Calculated properties

Crystal	Functional	Remark	Result
lone Ir adatom on a single pseudomorphic Ir layer supported on Cu(111)	r2SCAN+rVV10	not checked against measurements; the adatom is partly embedded, or the surface buckles under it; the added element's arrangement is assumed	hopping diffusion barrier in the easiest direction 0.261 eV; barrier for exchange with a surface atom 0.696 eV
a single Cu adatom on Ru(0001) with Pd in a quarter of its top layer	PBEsol	not checked against measurements; the added element's arrangement is assumed	hopping diffusion barrier in the easiest direction 0.322 eV